Simulation summary

ordered Sc0.25In0.5Al0.25N (space group No. 6)
functional: PET-MAD-S 1.6 (machine-learned potential)
shear modulus (Hill average): 63.10 GPa
Young's modulus (Hill average): 166.3 GPa
Poisson's ratio (Hill average): 0.318
longitudinal speed of sound in a polycrystal: 6.646 km/s
transverse speed of sound in a polycrystal: 3.435 km/s
elastic Debye temperature: 476.4 K